hafnium(IV) oxide (Pca21, No. 29), Mg replacing Hf neighboring Ti replacing Hf (MgHf–TiHf) | HSE06 (remark: the host may rearrange around Mg_Hf–Ti_Hf(+1); a lower state of Mg_Hf–Ti_Hf(+1) may be missing; the host may rearrange around Mg_Hf(+1)) | binding energy of the complex (energy released on pairing) for Mg_{Hf}⁺ + Ti_{Hf}⁰ → (Mg_{Hf}–Ti_{Hf})⁺ 0.92 eV